Simulation summary

[r²SCAN] interstitial Pt impurity in hydrogenated silicon carbonitride dielectric (amorphous SiCN:H, [H] = 39 at.%), defect charge -1, EF at mid-gap, mean over cells (lowest-energy site in each) (remark: not checked against measurements; the glass is a bond-switching model): dissolution energy relative to bulk Pt = 1.64 eV, dissolution energy with respect to a free Pt atom = -4.02 eV